Compound & Case & Method & Remark & Result \\
\hline
amorphous-phase InGaZnO$_4$ & O atom (bonded to 1 In and 2 Ga; 2.92 Å from the defect) at an O vacancy holding one H (charge -1; as H on metal; the missing O was bonded to 1 Ga and 3 Zn; nearest metals Zn at 1.6 Å, Zn at 1.8 Å, Ga at 1.9 Å, Zn at 2.0 Å and In at 3.4 Å) & LAK on r²SCAN geometries & such values missed their lab check; a learned potential made the glass; metals trap two of the electrons, and in HSE06 such forms are almost never as stable as charge +1 & C_Q(¹⁷O) 5.14 MHz \\
amorphous phase of In-Ga-Zn-O with 1:2:1 cation stoichiometry & O atom (bonded to 3 Ga; 3.68 Å from the defect) at interstitial H (charge +1; as a hydroxyl; nearest metals Ga at 2.3 Å, In at 2.6 Å, Ga at 2.8 Å, Ga at 2.8 Å and Ga at 2.9 Å) & r²SCAN & such values missed their lab check; a learned potential made the glass & C_Q(¹⁷O) 6.41 MHz; η$_Q$ 0.07 \\
amorphous phase of In-Ga-Zn-O with 2:1:3 cation stoichiometry & O atom (bonded to 1 In and 2 Ga; 2.53 Å from the defect) at an O vacancy holding two H (charge 0; as two H on metals; the missing O was bonded to 3 In and 1 Zn; nearest metals In at 2.0 Å, In at 2.1 Å, Zn at 2.5 Å, In at 2.6 Å and Zn at 3.2 Å) & r²SCAN & such values missed their lab check; a learned potential made the glass & C_Q(¹⁷O) 6.12 MHz; η$_Q$ 0.23 \\
amorphous phase of In-Ga-Zn-O with 2:1:2 cation stoichiometry & O atom (bonded to 1 Ga and 2 Zn; 3.48 Å from the defect) at an O vacancy with one H 3.5 Å away (charge -1; as H on metal; the missing O was bonded to 1 In, 1 Ga and 1 Zn; the metals nearest to the vacant site are Zn at 1.7 Å, In at 1.9 Å, In at 2.4 Å, Zn at 3.3 Å and In at 3.4 Å) & r²SCAN & such values missed their lab check; a learned potential made the glass; it may ionize in a larger cell; metals trap two of the electrons, and in HSE06 such forms are almost never as stable as charge +1 & C_Q(¹⁷O) 4.56 MHz; η$_Q$ 0.28 \\
amorphous In-Zn-O with In:Zn = 1:2 & O atom (of a hydroxyl; neighbours Zn at 2.02 Å (which has 4 O), In at 2.15 Å (6 O), In at 2.26 Å (6 O); H at 1.003 Å; 1.0 Å from the defect) at interstitial H (charge +1; as a hydroxyl; nearest metals Zn at 2.2 Å, Zn at 2.5 Å, In at 2.6 Å, In at 2.6 Å and In at 2.8 Å) & r²SCAN & such values missed their lab check; a learned potential made the glass & C_Q(¹⁷O) -4.20 MHz; η$_Q$ 0.40 \\
amorphous In-Ga-O with In:Ga = 1:2 & O atom (bonded to 1 In and 3 Ga at 1.84 to 2.38 Å), pristine, quenched model 8 & LAK on r²SCAN geometries & such values missed their lab check; a learned potential made the glass & C_Q(¹⁷O) 2.93 MHz \\
amorphous In-Ga-O with In:Ga = 2:1 & O atom (bonded to 3 In; 2.69 Å from the defect) at an O vacancy holding one H (charge -1; as H on metal; the missing O was bonded to 2 In and 2 Ga; nearest metals In at 1.9 Å, Ga at 2.1 Å, In at 2.2 Å, Ga at 2.3 Å and Ga at 3.4 Å) & r²SCAN & such values missed their lab check; a learned potential made the glass; it may ionize in a larger cell; metals trap two of the electrons, and in HSE06 such forms are almost never as stable as charge +1; includes a lasting rearrangement of the glass & C_Q(¹⁷O) 5.39 MHz; η$_Q$ 0.15 \\
amorphous In-Ga-Zn oxide (In:Ga:Zn = 1:4:1) & O atom (bonded to 3 Ga; 3.17 Å from the defect) at interstitial H (charge -1; as a hydroxyl; nearest metals Ga at 2.4 Å, Zn at 2.4 Å, Ga at 2.5 Å, Ga at 2.5 Å and In at 2.8 Å) & HSE06 on r²SCAN geometries & such values missed their lab check; a learned potential made the glass; metals trap two of the electrons, and in HSE06 such forms are almost never as stable as charge +1 & C_Q(¹⁷O) 5.63 MHz \\
amorphous Ga-Zn oxide (Ga:Zn = 5:1) & O atom (bonded to 2 Ga and 2 Zn; 3.52 Å from the defect) at interstitial H (charge -1; as a hydroxyl; nearest metals Ga at 2.3 Å, Ga at 2.4 Å, Ga at 2.6 Å, Zn at 2.7 Å and Ga at 3.1 Å) & LAK on r²SCAN geometries & such values missed their lab check; a learned potential made the glass; metals trap two of the electrons & C_Q(¹⁷O) 3.34 MHz \\
amorphous phase of In-Ga-Zn-O with 3:1:2 cation stoichiometry & O atom (bonded to 2 In and 1 Ga; to 3 In without the defect; 2.73 Å from the defect) at an O vacancy with one H 4.4 Å away (charge -1; as H on metal; the missing O was bonded to 3 In; the metals nearest to the vacant site are In at 1.5 Å, In at 2.2 Å, Ga at 2.5 Å, In at 2.7 Å and In at 3.5 Å) & HSE06 on r²SCAN geometries & such values missed their lab check; a learned potential made the glass; it may ionize in a larger cell; metals trap two of the electrons, and in HSE06 such forms are almost never as stable as charge +1; includes a lasting rearrangement of the glass & C_Q(¹⁷O) 4.32 MHz \\
amorphous In-Zn-O with In:Zn = 5:1 & O atom (bonded to 4 In at 2.14 to 2.39 Å), pristine, quenched model 6 & LAK on r²SCAN geometries & such values missed their lab check; a learned potential made the glass & C_Q(¹⁷O) 2.07 MHz \\
amorphous phase of In-Ga-Zn-O with 3:1:1 cation stoichiometry & O atom (bonded to 2 In and 2 Zn; 2.49 Å from the defect) at interstitial H (charge +1; as a hydroxyl; nearest metals Zn at 2.3 Å, Zn at 2.5 Å, In at 2.6 Å, In at 2.8 Å and In at 2.8 Å) & LAK on r²SCAN geometries & such values missed their lab check; a learned potential made the glass; includes a lasting rearrangement of the glass & C_Q(¹⁷O) 3.18 MHz \\
amorphous In-Ga oxide (In:Ga = 1:5) & O atom (bonded to 3 Ga; 3.31 Å from the defect) at interstitial H (charge +1; as a hydroxyl; nearest metals Ga at 2.3 Å, Ga at 2.6 Å, Ga at 2.8 Å, Ga at 2.8 Å and Ga at 2.8 Å) & LAK on r²SCAN geometries & such values missed their lab check; a learned potential made the glass & C_Q(¹⁷O) 5.99 MHz \\
amorphous-phase Ga$_2$O$_3$ & O atom (bonded to 3 Ga; 3.54 Å from the defect) at an O vacancy holding one H (charge -1; as H on metal; the missing O was bonded to 3 Ga; nearest metals Ga at 1.4 Å, Ga at 1.7 Å, Ga at 2.1 Å, Ga at 3.1 Å and Ga at 3.5 Å) & LAK on r²SCAN geometries & such values missed their lab check; a learned potential made the glass; metals trap two of the electrons & C_Q(¹⁷O) 4.97 MHz \\
amorphous Ga-Zn-O with Ga:Zn = 1:1 & O atom (bonded to 2 Ga and 2 Zn; 3.00 Å from the defect) at an O vacancy (charge 0; the missing O was bonded to 2 Ga and 1 Zn; nearest metals Zn at 1.4 Å, Ga at 1.7 Å, Ga at 3.0 Å, Ga at 3.1 Å and Ga at 3.4 Å) & r²SCAN & such values missed their lab check; a learned potential made the glass & C_Q(¹⁷O) 2.74 MHz; η$_Q$ 0.29 \\
amorphous In-Ga-Zn oxide (In:Ga:Zn = 1:3:2) & O atom (bonded to 1 Ga and 3 Zn; 3.92 Å from the defect) at interstitial H (charge +1; as a hydroxyl; nearest metals Zn at 2.4 Å, In at 2.5 Å, Zn at 2.6 Å, Ga at 2.8 Å and Zn at 3.5 Å) & LAK on r²SCAN geometries & such values missed their lab check; a learned potential made the glass & C_Q(¹⁷O) -2.81 MHz \\